second configuration of the (101̄4) grain boundary in ruthenium by r2SCAN => interfacial energy of the grain boundary 1.90 J m⁻², excess volume per unit area 0.279 Å, specific resistance 0.511 fΩ m²
a Σ17(530) grain boundary in Cu, second form by r2SCAN => interfacial energy of the grain boundary 1.31 J m⁻², excess volume per unit area 0.423 Å, specific resistance 0.208 fΩ m²
a Σ11(332) grain boundary in Mo by r2SCAN (on a learned potential's structure, mesh ang: 45) => interfacial energy of the grain boundary 1.948 J m⁻²